PBEsol run on SnPb3Se2Te2 (C2/m) finished: Pb-site bond length averaged over the 6 nearest neighbours = 3.129 Å
PBE run on Pb4SSeTe2 (C2/m) finished: Pb-site bond length averaged over the 6 nearest neighbours = 3.169 Å
PBEsol run on Pb3Ge (C2/m) finished: Pb-site bond length averaged over the 6 nearest neighbours = 3.310 Å
PBE run on Pb2SSeTe2 (C2/m) finished: Pb-site bond length averaged over the 6 nearest neighbours = 3.029 Å